Computed values

| Crystal | Symmetry | Case | Theory | Remark | Result |
|---|---|---|---|---|---|
| monoclinic hafnium oxide (HfO₂) | P2₁/c | Y–vacancy pair moving on the Hf sublattice, monoclinic, charge state -5 | r2SCAN | The guest and the vacancy have formal charges of one sign, so they may repel, and be kept together only by the definition | E_mig along [0 0 1] 2.60 eV; max. E_TS over solute jumps 2.27 eV; upper bound on the migration barrier in the (1 0 0) plane 3.12 eV; 3D migration energy E_m (upper bound) 3.96 eV |
| tetragonal AgZn₂InTe₄ | I-42m | Zn antisite on the In site | r2SCAN+rVV10 with HSE06 band edges | - | acceptor ionization energy (0/1−) 0.05 eV; (0/1−) acceptor level below the conduction band 1.48 eV |
| tetragonal vanadyl phosphate (VO(PO₄)) | P4/n | (001) face, outermost layer O, subsurface V, from the bulk band edges | r2SCAN+rVV10 | - | conduction band minimum below the vacuum level 6.56 eV |
| merwinite (tricalcium magnesium disilicate) | - | (100) face, outermost layer O (out of CaO₂), subsurface CaO (out of CaO₂) and Si | r2SCAN | - | computed surface gap 3.85 eV |
| tetragonal germanium disulfide (GeS₂) | P4₂/nmc | Cl-for-S substitution | HSE06 | - | (1+/0) donor level above the valence band 1.44 eV; donor ionization energy (1+/0) 0.83 eV; acceptor ionization energy (0/1−) 1.62 eV; (0/1−) acceptor level below the conduction band 0.64 eV |
| Ba2OTe | P4/nmm | O vacancy | HSE06 | further charges may be stable | (2+/1+) double donor level above the valence band 1.64 eV; (2+/1+) double donor level below the conduction band 0.97 eV |
| cubic V₃Fe | Pm-3n | (100) face, outermost layer V₂Fe, subsurface V | r2SCAN | - | work function φ 4.61 eV |
| orthorhombic LaSb₃O₉ | Cmcm | N-for-O substitution, Wyckoff position 8f (0, 0.16, 0.62) | r2SCAN with HSE06 band edges | - | zero-phonon line for hole capture in charge state -1 2.41 eV; Franck–Condon shift for hole capture at charge -1 1.06 eV; average vibrational quantum for hole capture by a center of charge -1 54 meV; S (Huang–Rhys, lower bound) for h⁺ capture at q = -1 19.6; ΔE_b (classical, nonradiative hole capture, q = -1) 0.43 eV; peak emission energy E_em for hole capture at charge -1 (if radiative) 1.35 eV |